According to DFT-HSE06, LaHI2 (space group R3m) has a calculated monolayer bandgap E$_{g}$ of 4.25 eV.
At the r2SCAN+rVV10 level, a random alloy of Cd$_{x}$Pb$_{1-x}$Te (x = 0.636) (space group F$\bar{4}$3m) (remark: The cell didn't keep the structure that is given, since the atoms of one kind of site moved 0.83 Å together, its atoms lie 0.57 Å (rms) from their sites and it was strained by 42%, so its values are those of a distorted form; The semilocal gap was 0.15 eV narrower at other k-points than at the end members' valleys, so the gap is too wide by about that) shows a mean Cd–Te bond distance in the given structure of 3.05 angstrom and a mean Pb–Te bond distance in the given structure of 3.19 angstrom.
According to DFT-HSE06, a (001)-oriented surface of calcium molybdenum oxide CaMoO$_{4}$ (space group C2/m) (outermost layer O, subsurface Mo, from the bulk band edges) has a VBM depth below vacuum of 8.98 eV.
At the r2SCAN with HSE06 band edges level, nitrogen incorporated on the oxygen sublattice in gamma-Bi$_{2}$WO$_{6}$ (4a (0.23, 0.27, 0.85), allowed μ$_{i}$ giving the lowest defect ΔH$_{f}$) (remark: further charges may be stable) shows a defect formation energy ΔH$_{D}$,q (q = +3, E$_{F}$ = E$_{V}$) of -0.30 eV, a defect formation energy ΔH$_{D}$,q (q = +2, E$_{F}$ = E$_{V}$) of 0.27 eV, a defect formation energy ΔH$_{D}$,q (q = +1, E$_{F}$ = E$_{V}$) of 1.68 eV, a defect formation energy ΔH$_{D}$,q (q = 0, E$_{F}$ = E$_{V}$) of 3.19 eV and a defect formation energy ΔH$_{D}$,q (q = -1, E$_{F}$ = E$_{V}$) of 4.31 eV.
At the DFT-r2SCAN level, a (11$\bar{2}$2)-oriented surface of zirconium lead sulfide Zr$_{5}$Pb$_{3}$S (space group P6$_{3}$/mcm) (outermost layer Pb, subsurface 2 Zr) shows an E$_{vac}$ − E$_{F}$ of 3.84 eV.
According to DFT-r2SCAN, the (010) Ba$_{3}$Ga$_{10}$GeO$_{20}$ surface (space group C2/m) (outermost layer 2 O, subsurface 2 Ga) has an energy of occupied surface states above the valence band maximum of 0.58 eV, an energy of the lowest unoccupied surface state below the CBM of 0.13 eV and an average surface stress (f$_{xx}$ + f$_{yy}$)/2 (positive in tension) of -0.9 N/m.
At the r2SCAN with HSE06 band edges level, Si vacancy in MgSiAsP (space group I212121) (remark: further charges may be stable) shows a charge-state transition level (3-/2-) referenced to the VBM of 1.83 eV and a charge-state transition level (3-/2-) under the CBM of 0.06 eV.
According to r2SCAN with HSE06 band edges, a magnesium-on-tin antisite defect in silver magnesium tin sulfide Ag$_{2}$MgSnS$_{4}$ (space group I$\bar{4}$) (at the defect's most favorable μ limit) (remark: further charges may be stable) has an E$_{form}$ (E$_{F}$ at midgap) of 1.64 eV.
At the DFT-r2SCAN level, the (10-11) surface of CrNb3S6 (space group P6322) (ending in Nb over S, S, Nb, S and Cr) shows an E$_{vac}$ − E$_{F}$ of 3.91 eV.
At the DFT-HSE06 level, antimony incorporated on the germanium sublattice in MgCdGe$_{2}$As$_{4}$ (space group I$\bar{4}$) (crystallographic site 2d, (x, y, z) = (0, 0.5, 0.75)) shows a charge-state transition level (0/+) referenced to the VBM of 1.11 eV and a charge-state transition level (0/+) under the CBM of 0.00 eV.
According to DFT-r2SCAN, B and Pd on each other's sites in Pd3B (space group Pnma) (charge: 0) has an energy cost of swapping two nearby atoms of 5.86 eV.
According to r2SCAN+rVV10, the ($\bar{1}$22) KAlH$_{4}$P$_{4}$O$_{14}$ surface (space group P$\bar{1}$) (outermost layer H (out of HPO), subsurface HO$_{2}$ (out of HPO$_{6}$), HPO, PO$_{4}$ (out of HPO$_{6}$), KAl, HPO$_{6}$, PO (out of HPO) and HPO, from the bulk band edges) has an electron affinity (EA) of 0.62 eV.